trigonal magnesium zinc nitride MgZn₂N₂ (P3̄m1, trigonal) by r2SCAN -> rate of change of band-gap energy with temperature at 300 K -0.47 meV/K, zero-point motion correction to the bandgap -199 meV, band gap renormalization at 300 K -279 meV, ΔEg (0 K → 300 K) -80 meV, isotropic average of the electronic dielectric tensor 7.20
rhombohedral diniobium trioxide (R3̄, rhombohedral), positive charge carriers (holes) by r²SCAN + spin-orbit coupling (remark: The undoped crystal's own electrons and holes change the coefficient by 10 μV/K or more up to 10¹⁸ per cm³ at 300 K, up to 10²⁰ at 600 K and up to 10²⁰ at 900 K, and the second set's often at heavier doping and lower temperature too. Those values hang on the gap, and on giving electrons and holes the same relaxation time. r2SCAN usually makes a gap too narrow. HSE06 gives these bands a gap of 0.49 eV) -> maximum S²σ/τ at 300 K 4.1 ×10¹⁰ W/(m K² s), maximum S²σ/τ at 600 K 9.0 ×10¹⁰ W/(m K² s), maximum S²σ/τ at 900 K 10 ×10¹⁰ W/(m K² s)
rhombohedral Ge1 O24 P6 Ta3 (R3, rhombohedral) by PBEsol+U -> C11 143 GPa, C12 26.2 GPa, C13 48.7 GPa, C33 71.2 GPa, C44 56.8 GPa, C14 -9.3 GPa
Mg2HgTe3 (Cc) by r²SCAN+rVV10 (remark: without LO-TO splitting) -> highest Γ-point phonon frequency 268 cm⁻¹